DFT results

r²SCAN, with independent particles run on ScZrNi2Sn2 in R3m finished: extinction coefficient κ of the film at a wavelength of 248 nm = 2.79, film refractive index at 248 nm = 2.19